Simulation summary

Within rev-vdW-DF2, K7Ba2Ta3Se15 (space group P21) is found to have a density of 5.10 g/cm3 and a formation energy with respect to competing phases of 32 meV atom⁻¹. Sb4B19O2N17Br5F (016) (space group P1) was studied in r2SCAN+rVV10, where its E_surf equals 0.17 J/m². MnZrP2S (space group Pbcm) was studied in r2SCAN+rVV10, where its density equals 4.63 g/cm3, its formation energy with respect to competing phases equals 231 meV atom⁻¹, its cohesion energy equals 4.83 eV atom⁻¹ and its D(EF) equals 0.20 per eV per atom. BiTiZr2 (space group I4/mcm) was studied in r2SCAN, where its maximum magnetic moment on an individual atom equals 0.92 μ_B, its magnetisation μ0M equals 0.00 T, its modulus of the electron spin polarization P(EF) equals 0.00 % and its energy by which FM order is favored over the best competing order equals -8 meV per magnetic atom. Within PBEsol, Al8Ni7Mg15O15 (space group P4/mmm) is found to have a V/N of 10.3 A^3/atom. Within r2SCAN, CaGe2Bi2 (space group Pbcm) is found to have an E_f of -0.24 eV atom⁻¹. AlN2O6F (space group C2/c) was studied in r2SCAN+rVV10, where its E_f equals -1.23 eV atom⁻¹. Within r2SCAN, Ag2AlO4B (space group Pna21) is found to have an E_f of -1.81 eV atom⁻¹. Within r2SCAN, the (221) surface of TaRu3B (space group Pm-3m) is found to have an E_surf of 2.96 J/m². H4Si5C2O8 (space group I-4) was studied in r2SCAN+rVV10, where its density equals 1.64 g/cm3, its formation energy with respect to competing phases equals 62 meV atom⁻¹ and its cohesion energy equals 5.74 eV atom⁻¹. Within r2SCAN+U, V2FeLiO7 (space group Cc) is found to have an E_f of -2.23 eV atom⁻¹. NbFeNi2O6 (space group R3) was studied in r2SCAN+U, where its V/N equals 10.5 A^3/atom. TbVO4 (space group I41/a) (no spin) was studied in r2SCAN (remark: 4f levels left out), where its calculated minimum direct energy gap equals 3.18 eV. Within r2SCAN, ScAlSiO5 (space group P21/c) is found to have a magnetic moment of 0.00 μB per atom. VFeCs2Se4 (space group P4222) was studied in r2SCAN+rVV10, where its density equals 4.67 g/cm3, its formation energy with respect to competing phases equals 55 meV atom⁻¹ and its cohesion energy equals 3.86 eV atom⁻¹. Within r2SCAN, BiHgNa3O (111) (space group Cmcm) is found to have an E_surf of 0.35 J/m². Na2B6Se3 (space group R-3c) was studied in HSE06, where its calculated electronic band gap equals 2.37 eV. ReCeCl7 (space group P42/mmc) was studied in HSE06, where its calculated electronic band gap equals 0.96 eV. Mo3LaN5 (space group P21) was studied in r2SCAN, where its density equals 7.46 g/cm3, its formation energy with respect to competing phases equals -61 meV atom⁻¹, its cohesion energy equals 5.93 eV atom⁻¹ and its D(EF) equals 0.15 per eV per atom. Sc2B (space group P-6m2) was studied in r2SCAN, where its calculated electronic band gap equals 0.00 eV. In the lab, SrF2 (Fm-3m) shows a formation enthalpy of -1218 kJ/mol, or -4.208 eV/atom (298 K). SrF2 (space group P-62m) was studied in r2SCAN, where its E_f equals -4.21 eV atom⁻¹. Within r2SCAN, Sn7Ni7Ta6 (space group R3) is found to have a V/N of 18.2 A^3/atom. Mn3As2 (space group C2/m) was studied in r2SCAN+rVV10, where its E_f equals -0.29 eV atom⁻¹. Within r2SCAN+rVV10, Ag5SbPON (space group P-1) is found to have a density of 7.81 g/cm3, a formation energy with respect to competing phases of 77 meV atom⁻¹, a cohesion energy of 3.68 eV atom⁻¹ and a D(EF) of 0.20 per eV per atom.